Q: What does optB88-vdW//rev-vdW-DF2 give for Co(tmeda)Cl2 adsorbed on Si-terminated CoSi2(111) precovered with 2.7 N(CH3)2 per nm² (1.49 nm² cell, tmeda: tetramethylethylenediamine) (remark: the same calculation in rev-vdW-DF2 missed its lab check on clean surfaces; a bond is so stretched that an adsorbate may be little more than its pieces; includes a transfer of charge that depends on the cell, and is probably overstated; an adsorbed state may be short-lived; it binds differently on the clean surface)?
A: The change in adsorption energy from the clean surface (positive if weaker) is 0.39 eV.

Q: What does optB88-vdW//rev-vdW-DF2 give for (CH3)2NNH2(ad) on an Ir(111) slab preloaded with 3.1 acac ligands per nm² (1.61 nm² cell, acac: acetylacetonate) (remark: the same calculation in rev-vdW-DF2 missed its lab check on clean surfaces; the layer has a lower arrangement that the search missed; the search may have missed a lower arrangement of the layer; the clean surface's cell may differ in width; it binds differently on the clean surface)?
A: The change in adsorption energy from the clean surface (positive if weaker) is 1.27 eV.